Computed values

* BaSrMgTeO6 (space group F-43m): an optimally tuned hybrid (PBE-based, with a spin-orbit correction) computed energy difference ΔEg between the smallest direct and fundamental band gaps using the optimally tuned (OT) hybrid 0.00 eV
* Ag4HgGe2S7 (space group Cc): a fit to the RPA's screening (on r²SCAN's bands) inverse screening radius 1.24 Å⁻¹
* Ag2SnSe3 (space group Cc), temperature: 300, doping: 19: r²SCAN with spin-orbit coupling conductivity effective mass m*c for 10¹⁹ cm⁻³ n-type doping at 300 K 0.22 m_e, power factor S²σ at optimal electron doping at 300 K for a relaxation time of 10 fs 1.7 μW/(cm K²), best-axis power factor S²σ at optimal electron doping at 300 K for a relaxation time of 10 fs 2.0 μW/(cm K²), conductivity effective mass m*c for 10¹⁹ cm⁻³ p-type doping at 300 K 1.40 m_e, peak thermoelectric power factor (PF) for holes at 300 K with a constant relaxation time of 10 fs 15.0 μW/(cm K²), maximum p-type power factor along the best axis at 300 K (τ = 10 fs) 19.5 μW/(cm K²)
* ordered Mg0.5Zn0.5S(100) (space group P-4m2): HSE06, as a correction to r²SCAN+rVV10 (remark: from the mean of two faces 0.7 eV apart) HSE06 ionization potential of the most stable surface 6.98 eV, E_vac − EC (HSE06) 3.13 eV